crystal, symmetry, method, magnetic moment [μB/atom]
cubic SrCaDySbO₆, F4̄3m, r²SCAN, 0.5
CuCo7, P4/mmm, GGA-PBEsol, 1.4